Ge1 Ni1 Ti1 (space group P-6m2) by DFT (r2SCAN) => crystallographic density D_x 7.260 g/cm³, average nearest-neighbor distance 2.469 Å, length of lattice vector a 4.036 Å, lattice constant c 2.906 Å, average nearest-neighbor distance at the 3-coordinate Ni site 2.330 Å; vs lab value: Ge1 Ni1 Ti1 (NiTiSi type, Pnma): density = 7.11 g/cm³ (293 K, X-ray density, X-ray diffraction)
ordered HgSn0.5Si0.5As2 (space group Aem2) by DFT-PBEsol => crystallographic density D_x 6.708 g/cm³, average nearest-neighbor distance 2.491 Å, length of lattice vector a 8.406 Å, unit cell dimension b 8.421 Å, lattice constant c 11.86 Å
YVNi4 (space group F-43m) by DFT (r2SCAN) (remark: not the ground state) => crystallographic density D_x 7.570 g/cm³, average nearest-neighbor distance 2.561 Å, length of lattice vector a 6.901 Å, average nearest-neighbor distance at the 16-coordinate V site 2.891 Å
Co1 Cu4 In1 (space group F-43m), under biaxial strain of +1.6% in the (001) plane by DFT (r2SCAN) (remark: doubtful: the cells may be in different spin or electronic states, so their differences needn't come from the stated change) => crystallographic density D_x 8.857 g/cm³, average nearest-neighbor distance 2.528 Å, d_min(In–first shell) 2.808 Å, maximum distance from In to its first-shell neighbors 2.965 Å, (001) out-of-plane strain -1.474 %
SbSeBr (space group P63mc) by HSE06+D3 => crystallographic density D_x 5.120 g/cm³, average nearest-neighbor distance 2.838 Å, length of lattice vector a 4.012 Å, lattice constant c 13.06 Å, average nearest-neighbor distance at the 6-coordinate Sb site 2.876 Å; vs lab value: SbSeBr (Pnma): density = 5.57 g/cm³ (298 K, X-ray)
Br2 Cl2 Cs2 F2 Ti1 (space group Fmmm) by hybrid DFT (HSE06) => crystallographic density D_x 3.359 g/cm³, average nearest-neighbor distance 2.513 Å, unit cell dimension b 10.32 Å, average nearest-neighbor distance at the 2-coordinate Ti site 1.824 Å
Mn1 S2 Zn1 (space group P3m1), (0001)-layered antiferromagnetic order by DFT (r2SCAN) => crystallographic density D_x 3.670 g/cm³, average nearest-neighbor distance 2.360 Å
Rh3Cu2Ag2 (space group I4mm) by DFT (r2SCAN) => crystallographic density D_x 10.93 g/cm³, average nearest-neighbor distance 2.632 Å
Co1 Fe5 Ge1 Mn1 (space group P2/m), P2/m configuration, 32% heteroatomic pairs by DFT-PBEsol => crystallographic density D_x 8.600 g/cm³, average nearest-neighbor distance 2.410 Å, length of lattice vector a 6.907 Å, unit cell dimension b 3.987 Å, lattice constant c 6.926 Å, conventional-cell β 109.4 °
As4 Ca1 Sr2 Tl2 (space group C2/m) by DFT (r2SCAN) => crystallographic density D_x 6.119 g/cm³, average nearest-neighbor distance 2.864 Å, length of lattice vector a 16.36 Å, unit cell dimension b 4.377 Å, lattice constant c 7.339 Å, conventional-cell β 107.4 °
Ba1 Ga2 Ge1 O6 (space group R3), R3 configuration, 67% heteroatomic pairs by hybrid DFT (HSE06) => crystallographic density D_x 5.306 g/cm³, average nearest-neighbor distance 1.993 Å
1T-Lu2CCl2 by rVV10 => crystallographic density D_x 7.004 g/cm³, average nearest-neighbor distance 2.564 Å, length of lattice vector a 3.616 Å, lattice constant c 9.060 Å, average nearest-neighbor distance at the 6-coordinate Lu site 2.590 Å; vs lab value: a = 3.597, c = 9.092 Å (1T)
β-O by r2SCAN+D3(BJ) => crystallographic density D_x 1.457 g/cm³, average nearest-neighbor distance 1.207 Å; vs lab value: density = 1.495 g/cm³ (β, crystallographic)
body-centered cubic Nb, -2% uniaxial strain parallel to [001] by DFT (r2SCAN) => crystallographic density D_x 8.596 g/cm³, average nearest-neighbor distance 2.857 Å, d_min(Nb–first shell) 2.857 Å, maximum distance from Nb to its first-shell neighbors 2.857 Å, strain averaged over the two transverse directions 0.746 %; vs lab value: unstrained Nb (cubic, Im-3m): density = 8.57 g/cm³ (298 K)
Cu3 Ni1 Pt3 Sn1 (space group Amm2) by DFT (r2SCAN) => crystallographic density D_x 14.14 g/cm³, average nearest-neighbor distance 2.624 Å, length of lattice vector a 3.647 Å, unit cell dimension b 7.812 Å, lattice constant c 7.858 Å, average nearest-neighbor distance at the 12-coordinate Cu site 2.702 Å
As1 Sb2 Te1 (space group C2/m), P2/m configuration, 50% heteroatomic pairs by DFT-PBEsol => crystallographic density D_x 6.856 g/cm³, average nearest-neighbor distance 2.952 Å
K1 La1 O2 (space group P63/mmc) by DFT (r2SCAN) => crystallographic density D_x 4.678 g/cm³, average nearest-neighbor distance 2.561 Å, length of lattice vector a 3.703 Å, lattice constant c 12.56 Å, average nearest-neighbor distance at the 6-coordinate La site 2.454 Å; vs lab value: K1 La1 O2 (α-NaFeO2 type, R-3m): density = 4.72 g/cm³ (X-ray density)
Al3 Cu1 Pt1 Ru1 (space group Pmm2) by DFT-PBEsol => crystallographic density D_x 7.512 g/cm³, average nearest-neighbor distance 2.455 Å, length of lattice vector a 4.013 Å, unit cell dimension b 4.107 Å, lattice constant c 5.909 Å, average nearest-neighbor distance at the 10-coordinate Ru site 2.776 Å
In1 Mn2 Pd4 Sn1 (space group R-3m), (10-10)-layered antiferromagnetic order by DFT-PBEsol => crystallographic density D_x 10.12 g/cm³, average nearest-neighbor distance 2.726 Å
Fe4GaAlN2 (space group P-6m2) by DFT-PBEsol => crystallographic density D_x 7.088 g/cm³, average nearest-neighbor distance 2.061 Å, length of lattice vector a 2.831 Å, lattice constant c 11.75 Å, average nearest-neighbor distance at the 3-coordinate Fe site 1.897 Å
TiNi3 (space group Fm-3m) by DFT (r2SCAN) => crystallographic density D_x 8.003 g/cm³, average nearest-neighbor distance 2.471 Å, length of lattice vector a 5.707 Å, average nearest-neighbor distance at the 8-coordinate Ni site 2.471 Å
ordered Hf0.5Zr0.5SiO4 (space group Cm) by DFT (r2SCAN) => crystallographic density D_x 5.212 g/cm³, average nearest-neighbor distance 1.746 Å, length of lattice vector a 12.18 Å, unit cell dimension b 3.731 Å, lattice constant c 6.913 Å, conventional-cell β 113.0 °
Be1 Ge2 Hg1 P4 (space group Ama2) by hybrid DFT (HSE06) => crystallographic density D_x 5.037 g/cm³, average nearest-neighbor distance 2.285 Å, length of lattice vector a 7.675 Å, unit cell dimension b 7.689 Å, lattice constant c 10.70 Å
In4HgS3 (space group P2/c) by DFT (r2SCAN) => crystallographic density D_x 6.604 g/cm³, average nearest-neighbor distance 2.786 Å, length of lattice vector a 7.051 Å, unit cell dimension b 8.314 Å, lattice constant c 6.879 Å, conventional-cell β 109.5 °
BeHgGe2As4 (space group Aem2) by DFT (r2SCAN) => crystallographic density D_x 6.025 g/cm³, average nearest-neighbor distance 2.389 Å, length of lattice vector a 8.038 Å, unit cell dimension b 8.043 Å, lattice constant c 11.16 Å
As4 In2 Mg1 Sn1 (space group Aem2) by hybrid DFT (HSE06) => crystallographic density D_x 4.989 g/cm³, average nearest-neighbor distance 2.609 Å, length of lattice vector a 8.575 Å, unit cell dimension b 8.579 Å, lattice constant c 12.17 Å
Ag2 Mn1 (space group C2/m) by DFT (r2SCAN) => crystallographic density D_x 8.896 g/cm³, average nearest-neighbor distance 2.847 Å, length of lattice vector a 9.123 Å, unit cell dimension b 4.014 Å, lattice constant c 5.794 Å, conventional-cell β 107.7 °
Cu5 Ni4 Sn3 (space group P3m1) by DFT (r2SCAN) => crystallographic density D_x 9.460 g/cm³, average nearest-neighbor distance 2.559 Å, length of lattice vector a 4.224 Å, lattice constant c 10.32 Å, average nearest-neighbor distance at the 8-coordinate Sn site 2.586 Å
Al2 Fe8 Si1 (space group C2/m), (010)-layered antiferromagnetic order by DFT-PBEsol => crystallographic density D_x 7.297 g/cm³, average nearest-neighbor distance 2.373 Å
Zr2SC MAX phase (space group P63/mmc) by DFT (r2SCAN) => crystallographic density D_x 6.062 g/cm³, average nearest-neighbor distance 2.418 Å, length of lattice vector a 3.427 Å, lattice constant c 12.20 Å, average nearest-neighbor distance at the 3-coordinate Zr site 2.327 Å; vs lab value: density = 6.2 g/cm³, a = 3.4, c = 12.11 Å (hexagonal)
Hf1 O8 Ru2 Ta1 (space group C2/m) by DFT (r2SCAN) => crystallographic density D_x 8.351 g/cm³, average nearest-neighbor distance 2.004 Å, length of lattice vector a 9.307 Å, unit cell dimension b 6.340 Å, lattice constant c 4.648 Å, conventional-cell β 90.20 °
Ge1 O6 Ta1 Y1 (space group P312) by hybrid DFT (HSE06) => crystallographic density D_x 6.672 g/cm³, average nearest-neighbor distance 1.953 Å